Calculated properties

[optB88-vdW//rev-vdW-DF2] Al(CH3CH(CH2)CH3)2(Me-amd) adsorbed on Al-terminated Ni2Al3(10-11), Me-amd: N,N'-dimethylacetamidinate (remark: the same calculation in rev-vdW-DF2 missed its lab check): E_ads (negative if bound) = -2.55 eV, E_form using solid Al and CH₄, NH₃ and H₂ gases as references = 5.55 eV
[r2SCAN+rVV10] α-cristobalite SiO₂(101) with a single-silanol density of 4.9 nm⁻², band of the twist of CH2 bonded to C and Zn (mixed with the rock of CH3 bonded to C; one mode per cell) at the reacting site after the step Hf-O-H* + ZnEt2 → Hf-O-ZnEt* + C2H6 (earlier: HfCl4 binds at O-H and loses Cl as HCl, then H2O replaces the grafted group's Cl with OH, releasing HCl (three times)), 1.6 nm² surface cell (remark: the product may have lower forms): share of the assigned vibration in the band = 43 %
[DD-PBE0 on HSE06 geometries] C [Fd3̄m], Ge–S complex (Ge_C–S_C), charge -1, spin 1/2, about Cs symmetry, nucleus: S with 3 C at 1.71 to 1.97 Å and 1 Ge at 1.98 Å, part of the defect, 1.97 Å from the atom with the most spin (remark: the isotropic part lacks core polarization): A_iso(³³S) = 111 MHz, dipolar part T of the ³³S hyperfine tensor (A∥ = A_iso + 2T) = 26.3 MHz
[r2SCAN] HfB2 [P6/mmm], Sn migration by the vacancy mechanism, on Hf's site, paired with a vacancy of Hf, rich limits set by the pure elements or spontaneous vacancies, ignoring other compounds (remark: this method missed its lab check; may not be converged with the cell's size; an upper bound; diffusion in real samples may be far faster): activation energy for diffusion including vacancy formation in the hafnium-rich limit = 9.68 eV, activation energy for diffusion including vacancy formation in the boron-rich limit = 6.47 eV
[RPBE on rescaled r2SCAN geometries] Cu [Fm3̄m], pair of substitutional Ni and P atoms on the Cu sublattice, 3.61 Å pair in a 108-site cell, parent sites 3.57 Å apart, 4 host atoms common to both first shells (remark: the same calculation in r2SCAN missed its lab check on indium's pairs in Cu and Ag; may not be converged with the k-mesh): E_bind (> 0 attractive, < 0 repulsive) = -0.031 eV
[rev-vdW-DF2] CH3CH2O adsorbed on Ru(0001) precovered with 9.8 O per nm², 1.02 nm² cell: shortest O-Ru distance (adsorbate O, surface Ru) = 2.11 Å, d(C–H) in the adsorbate = 1.10 Å, d(C–C) in the adsorbate = 1.51 Å, d(C–O) in the adsorbate = 1.46 Å
[transition-state theory on r2SCAN+rVV10] amorphous Si4O5N2, reaction Si-O + HCl → Si-Cl + H-O of one molecule with one Si-O bond, at one 1.64 Å bond picked for a low transition state and for a low product, with the attacked Si bonded to 3 O and 1 N, and the leaving O to 2 Si at an angle of 94° to the bond (remark: not checked against measurements; a learned potential made the glass; no tunnelling or back reaction): decadic logarithm of the kinetic prefactor in s⁻¹ with the zero-point vibrational term at 25 °C = 11.6, log10(k/s⁻¹) at 400 °C, with the molecule already next to the bond = 7.8, log10 of the number of reactions per bond per second at 400 °C when equilibrated with the gas at 1 bar = 4.5, decadic logarithm of the kinetic prefactor in s⁻¹ with the zero-point vibrational term at 400 °C = 11.7, log10(k/s⁻¹) at 900 °C, with the molecule already next to the bond = 9.5, log10 of the number of reactions per bond per second at 900 °C when equilibrated with the gas at 1 bar = 4.9
[HISS] V_O defect in the interface region of a-Al₂O₃ on a-SiO₂, 0.9 Å into the amorphous SiO2 from interface 1, total charge 0, reaction: Si-Si + H2O → Si-OH + H-Si (remark: one path at one site in one model; an end point may not be fully relaxed; not checked against measurements): energy of the reaction-path starting point relative to the neutral site and H₂O at infinite separation = -0.16 eV
[harmonic transition-state theory on rev-vdW-DF2] conversion of surface-bound HCOOH to surface-bound CHOH and one O adatom on Ir(211) with acac preadsorbed at an areal density of 1.6 nm⁻², 1.82 nm² cell, acac: acetylacetonate (remark: this method missed its lab check on clean surfaces' barriers; the layer has a lower arrangement that the search missed; counts from the reactant's rearranged layer; the top may be too high, as its layer is in a higher form than the reactant's; the search may have missed a lower arrangement of the layer; any barrier to entering the layer is left out): log10(reaction probability per collision from the gas) at 300 °C, site blocking by the layer ignored = -2.4
[LAK on r2SCAN geometries] amorphous multicomponent oxide with In, Ga and Zn cations in a mole ratio of 2:3:1, Ga atom (bonded to 5 O; to 4 O without the defect; 2.62 Å from the defect) at interstitial H (charge -1; as a hydroxyl; nearest metals In at 2.6 Å, Ga at 2.6 Å, In at 2.7 Å, Ga at 2.8 Å and In at 2.8 Å) (remark: such values missed their lab check; a learned potential made the glass; metals trap two of the electrons, and in HSE06 such forms are almost never as stable as charge +1; includes a lasting rearrangement of the glass): ⁷¹Ga C_Q = 17.1 MHz
[transition-state theory on ωB97M-V//r2SCAN+rVV10] otherwise adsorbate-free InAs(110) surface, reaction PH2* → PH* + H* (decomposition of an adsorbed fragment; the group's H moves to a surface As atom that is three or more bonds from its site) at two bonded surface atoms (In-PH2 and As-H), 1.57 nm² supercell (remark: r2SCAN+rVV10 missed its lab check on barriers; the surface rearranged as it relaxed): log10 of the rate coefficient for crossing the barrier, in s⁻¹, at 400 °C = -2.5, log10 of the rate coefficient for crossing the barrier, in s⁻¹, at 550 °C = 0.0, log10 of the rate coefficient for crossing the barrier, in s⁻¹, at 700 °C = 1.8
[r2SCAN+rVV10] hydroxylated (0001) surface of α-Al₂O₃ with a bridging OH density of 15.3 nm⁻², F atom (in F4W; bonded to W; one of 4 alike) of the adsorbed product of the step O-H* + O-WF5* → (O)2WF4* + HF (earlier: WF6 binds at O-H and loses F as HF), surface coverage 0.73 nm⁻² (remark: the product may have lower forms): d(F–W) = 1.89 Å, z − z(top heavy atom of the adsorbate-free surface) = 2.3 Å
[r2SCAN] hexagonal GaN, Li–Sc complex (Li_Ga–Sc_Ga), net spin moment: 2 μB for charge 0, 1 μB for charge -1 (remark: the spin is unsure; such energies were too low in their lab check): vertical optical emission energy, conduction band to defect, charge 0 before capture = 1.80 eV, vertical optical transition energy for hole ionization at q = 0 = 0.56 eV
[r2SCAN] V₂AlC [P6₃/mmc], bound B–vacancy pair, with the vacancy on the C site,, B in 6-fold V coordination: B vibrational energy ħω (lowest of three modes, frozen host lattice) = 81 meV, second-lowest of the three local vibrational mode energies of B (host atoms fixed) = 89 meV, ħω_max of the three B modes (fixed host) = 89 meV
[G0W0@ωB97X-D3(BJ)//ωB97X-D3(BJ)] gaseous Ru(allyl)I(CO), name: (allyl)(carbonyl)iodoruthenium (remark: not checked against measurements): BE of occupied level 13 (levels counted from the highest, degeneracies grouped) = 15.9 eV, BE of occupied level 14 (levels counted from the highest, degeneracies grouped) = 17.4 eV, BE of occupied level 15 (levels counted from the highest, degeneracies grouped) = 18.8 eV, BE of occupied level 16 (levels counted from the highest, degeneracies grouped) = 19.7 eV, BE of occupied level 17 (levels counted from the highest, degeneracies grouped) = 20.1 eV, BE of occupied level 18 (levels counted from the highest, degeneracies grouped) = 22.7 eV
[HSE06] Ga on As's site near the interface of HfO2 on GaAs(110), 7.3 Å into the GaAs from interface 1, the upper (110) face of GaAs against HfO2, at a site bonded to 4 Ga (remark: one site in one model): net magnetic moment (spin only) in charge state 0 = 0.00 Bohr magnetons, d(Ga–Ga), shortest bond of the Ga atom, q = 0 = 2.389 Å, intrinsic atomic orbital charge, Ga atom, q = 0 = -0.17 e
[r2SCAN with half a core hole] amorphous multicomponent oxide with In, Ga and Zn cations in a mole ratio of 3:1:1, O atom (neighbours Ga at 1.90 Å (which has 4 O), In at 2.09 Å (5 O), In at 2.22 Å (6 O), In at 2.43 Å (6 O); 2.0 Å from the defect) at an O vacancy (charge +2; the missing O was bonded to 2 In and 1 Ga; nearest metals Ga at 1.7 Å, In at 2.1 Å, In at 2.3 Å, In at 3.2 Å and Ga at 3.3 Å), convolved with a 1 eV broadening function, energies calibrated on the observed peak of ZnO (remark: such values missed their lab check; a learned potential made the glass): O K-edge onset energy (σ = 0.25 Mb) = 531.94 eV, E_centroid (O K-edge XAS, 528–548 eV) = 538.47 eV, energy position of peak 1 of 2 in the O K-edge X-ray absorption near-edge structure = 534.4 eV, hν at the 2nd of 2 O K-edge absorption maxima = 538.8 eV
[HSE06] baddeleyite (ZrO₂), substitutional Hg on the Zr site, charge -1, spin 1/2, about C1 symmetry, nucleus: Zr with 7 O at 2.01 to 2.33 Å, 4.67 Å from the atom with the most spin (remark: this charge is never the stable one): f-orbital spin population in the atom's PAW sphere = 0.001 electrons
[r2SCAN-D4/SMD//B3LYP-D4] reaction of HCl with YF₂(H₂O)–OY(OH)₂(H₂O) (model compound for Y₂O₃) that cleaves the Y–O linkage in aqueous solution, with 3 extra waters treated explicitly, 1 mol L⁻¹ preassembled etchant, metal first coordinates the incoming group (remark: this method missed its lab check; includes the metal's uptake of water; the metal may hold too few waters; forms with a further bridge, which can be much lower, were left out): relative Gibbs energy ΔG of the intermediate (bond uncleaved, incoming non-water group bound to the metal, 25 °C, separated reactants as zero) = -139.3 kJ/mol, free energy of the product complex with respect to the isolated reactants at 25 °C = -105.2 kJ/mol
[harmonic transition-state theory on r2SCAN+rVV10//rev-vdW-DF2] reaction Ni(CH2CHCH2)(Cp)* → Ni(Cp)* + CH2CHCH2* on Si-terminated NiSi2(111) precovered with 5.2 CH3 per nm², supercell area of 1.15 nm² (remark: the same calculation in rev-vdW-DF2 missed its lab check on clean surfaces' barriers; DFT didn't follow the whole path; may be too fast, as any rise to the separated fragments isn't counted): base-10 logarithm of the forward reaction rate constant in s⁻¹ at 200 °C = 6.6, base-10 logarithm of the forward reaction rate constant in s⁻¹ at 300 °C = 8.0, base-10 logarithm of the forward reaction rate constant in s⁻¹ at 400 °C = 8.9, log10(reaction probability per collision from the gas) at 300 °C, site blocking by the layer ignored = -3.7
[harmonic transition-state theory on RPBE//rev-vdW-DF2] elementary step SiBr₂I* + * → SiBr₂* + I* on Mo₅Si₃(110) with Si termination (remark: further bonds break past the saddle): base-10 logarithm of the forward reaction rate constant in s⁻¹ at 200 °C = 11.4, base-10 logarithm of the forward reaction rate constant in s⁻¹ at 300 °C = 11.6, base-10 logarithm of the forward reaction rate constant in s⁻¹ at 400 °C = 11.8, log10 of the backward rate constant in site⁻¹ s⁻¹ at 300 °C and unit coverages = -1.2
[optB86b-vdW on r2SCAN geometries] RhSi [Pnma], K diffusion via vacancies, Si-substitutional, in a pair with V_Si, axes chosen so that c > a > b, rich limits at Δμi = 0 or zero vacancy formation energy, whichever is reached first, without other compounds (remark: the same calculation in r2SCAN missed its lab check; diffusion in real samples may be far faster): activation energy for diffusion including vacancy formation in the rhodium-rich limit = 2.17 eV, activation energy for diffusion including vacancy formation in the silicon-rich limit = 3.73 eV
[RPBE on r2SCAN+rVV10 geometries] ferroelectric orthorhombic (Pca2_1) Hf₀.₅Zr₀.₅O₂(001) sandwiched between NbN(110) electrodes under short-circuit conditions, film thickness 8 cation planes, ordered cation arrangement, misfit strain taken up by rock-salt NbN, sharp interfaces, no domain walls, P measured from cubic fluorite (remark: the same calculation in r2SCAN+rVV10 missed its lab check; includes any change in the interface's bonding): electron barrier change ΔΦn upon polarization switching (away from the electrode minus toward it) = 1.45 eV
[ωB97M-V/SMD//B3LYP-D4] second intermediate in the aqueous cleavage of the Si-N bond of SiH(OH)2-NHSiH3 (a cluster model of silicon nitride) by HF2⁻ with NH4⁺, 3 further explicit waters, etchant at 1 mol/L, its parts already together, associative path; at this point: adduct: Wiberg bond index of the Si–N bond to the leaving group = 0.39, net atomic charge of the silicon centre from intrinsic atomic orbitals = 1.65 e, IAO charge on the leaving N = -0.95 e, Si–F Wiberg index for the newly created bond = 0.51